First-principles data

Within HSE06, a nickel-on-aluminum substitution in aluminum nitride (AlN) (charge -2, spin 1/2, about Cs symmetry, nucleus: Al with 4 N at 1.88 to 1.89 Å, 5.06 Å from the atom with the most spin) (remark: the isotropic part lacks core polarization) is found to have a principal ²⁷Al hyperfine coupling of smallest magnitude of 3.06 MHz, an intermediate-magnitude principal value of the ²⁷Al hyperfine tensor of 3.06 MHz and a largest-magnitude principal component of A(²⁷Al) of 4.34 MHz.
Within HSE06, a sulfur-on-oxygen substitution in α-aluminum oxide (charge +1, spin 1/2, about C2 symmetry, nucleus: Al with 6 O at 1.84 to 2.06 Å, 4.74 Å from the atom with the most spin, mean of 2 alike) (remark: this charge is never the stable one; the isotropic part lacks core polarization) is found to have a principal ²⁷Al hyperfine coupling of smallest magnitude of 1.02 MHz, an intermediate-magnitude principal value of the ²⁷Al hyperfine tensor of 1.04 MHz and a largest-magnitude principal component of A(²⁷Al) of 4.20 MHz.